Calculated properties

reaction MoI* + H* → Mo* + HI* on Si-terminated hexagonal MoSi2(10-11) | harmonic transition-state theory on optB88-vdW//rev-vdW-DF2 (remark: the same calculation in rev-vdW-DF2 missed its lab check on barriers) | log10 of the forward reaction rate per site in s⁻¹ at unit coverages and 200 °C -11.7 | log10 of the forward reaction rate per site in s⁻¹ at unit coverages and 300 °C -7.2 | log10 of the forward reaction rate per site in s⁻¹ at unit coverages and 400 °C -4.0 | log₁₀(k_−1/s⁻¹), reverse step, per site with θ = 1 for each reacting adsorbate, T = 300 °C 11.2
bare Ru(0001) versus amorphous HfO2 with 6.7 OH per nm², initial uptake of HfCl4 after the inhibitor benzaldehyde (100 Pa; a layer with a one-molecule gap in each cell wherever it stays), precursor at 10 Pa | transition-state theory on rev-vdW-DF2//r2SCAN+rVV10 (no better than guessing on published processes) (remark: this method missed its lab check on sticking probabilities; first steps on ideal surfaces, not a film's selectivity; one patch of a glass that a learned potential made; the limits are for a further step that takes 1 s or no time; this approach missed its lab check on selectivity; uptake on HfO2 may be too high; uptake on Ru(0001) may be too high) | lower limit of log10 of the uptake-rate ratio Ru(0001)/HfO2 at 250 °C -3.2 | lower limit of log10 of the uptake-rate ratio Ru(0001)/HfO2 at 350 °C -5.4 | upper bound for the uptake rate on Ru(0001) relative to that on HfO2, as log10, at 250 °C -0.9 | upper bound for the uptake rate on Ru(0001) relative to that on HfO2, as log10, at 350 °C -1.4
glassy Na2Si2O5, reaction Si-O + H2O → Si-OH + H-O of one molecule with one Si-O bond, 3 typical bonds, averaged | rev-vdW-DF2 on r2SCAN+rVV10 geometries (remark: barely checked against measurements; a learned potential made the glass; probably about 0.2 eV too low, to judge by coupled cluster on molecules; the search is unsure in glasses with a metal; at some sites the attacked bond doesn't fully break; includes the molecule's move from another atom, where it may react more easily; at some sites a higher saddle may lie on the way) | ETS − E(lowest state of the molecule beside the bond) 1.44 eV
amorphous Si3N4 with 4.3 NH2 and 4.3 NH per nm², reaction [C2H3O2]* + MoO2Br2 → Br* + [C2H3O2]MoO2Br at a full inhibitor layer of acetic acid (bound by AcOH + NH2* → C2H3O2* + NH3; 4.3 per nm²), less one molecule per cell,, 1.16 nm² cell, gas at 10 Pa | transition-state theory on optB88-vdW//r2SCAN+rVV10 (remark: not checked against measurements; from a constrained structure, not a true saddle; its edge-sharing tetrahedra may be unusually reactive; one patch of a glass that a learned potential made; the slab has a lower form; with estimated vibrations) | log10 of the first-order rate constant for reaction of the adsorbed species, in s⁻¹, at 400 °C -2.2